Simulation summary

intermetallic LuNi₄Ga₂Al [R-3m, rhombohedral] / MS-PBEl (remark: doubtful: it includes the strain energy of another functional's geometry) / energy of formation: -0.5 eV/atom
NbRe3Se6Te2 [P3m1] / rev-vdW-DF2 / energy of formation: -0.2 eV/atom
In₂ZnPdIr₂Nb₃ [Amm2, orthorhombic] / PBEsol / energy of formation: -0.4 eV/atom
intermetallic Ca₄Au₄AlCd [Pmmm, orthorhombic] / MS-B86bl (remark: doubtful: it includes the strain energy of another functional's geometry) / energy of formation: -0.7 eV/atom